First-principles data

crystal & system & functional & remark & ¹⁷O quadrupole coupling C_Q (eQV_zz/h) [MHz] \\
\hline
non-crystalline In–Ga–Zn oxide with [In]:[Ga]:[Zn] = 5:1:6 & O atom (bonded to 1 In and 3 Zn; 3.79 Å from the defect) at interstitial H (charge -1; as a hydroxyl; nearest metals Zn at 2.4 Å, Zn at 2.5 Å, In at 2.6 Å, In at 2.6 Å and In at 3.1 Å) & LAK on r²SCAN geometries & such values missed their lab check; a learned potential made the glass; it may ionize in a larger cell; metals trap two of the electrons, and in HSE06 such forms are almost never as stable as charge +1; includes a lasting rearrangement of the glass & -1.69 \\
low-density a-InGaZnO₄ model with ρ = 4.75 g·cm⁻³ & O atom (bonded to 1 In, 2 Ga and 1 Zn at 1.87 to 2.33 Å), defect-free, melt-quenched sample 1 & r²SCAN with semicore states & such values missed their lab check; a learned potential made the glass & -3.10 \\